Computed values

PBEsol gives the Al adatom on CsCl-structured ScAl(111) with Sc termination (ideal cut, lowest-energy termination) (remark: the same calculation in r2SCAN missed its lab check on pure metals' adatoms; this ideal face wouldn't be stable in equilibrium) a migration barrier of 1.00 eV.
r²SCAN gives O migration by the interstitial mechanism in CuAu-I ordered InGaAs2 (space group P-4m2) (an ordered alloy, path: the lowest for long-range travel within one plane, charge 0) (remark: not checked against measurements) a migration barrier of 1.50 eV.
PBEsol on r²SCAN geometries predicts that V_Ta migration in ditantalum nitride (Ta2N) (space group P-31m, No. 162) (self-diffusion) (remark: not checked against measurements; activation energies built on it missed their lab check) has a migration barrier within the (001) plane of 3.68 eV and an upper bound on the migration barrier for three-dimensional diffusion of 4.35 eV.
r²SCAN predicts that migration of the Hf_Al–V_Al pair in α-alumina (path: the lowest for long-range travel within one plane, charge -2) (remark: not checked against measurements) has a migration barrier of 2.54 eV, a migration volume (positive if pressure raises the barrier) of 4.6 Å3, a biaxial strain sensitivity of the activation energy for migration, (001) plane, tension positive of -228 meV/%, a lower limit over orientations of the slope of hopping barrier versus tensile strain, uniaxial loading along [100] of -172 meV/% and a largest (most positive) strain coefficient of the migration energy among orientations, under uniaxial tension along [100] of 9 meV/%.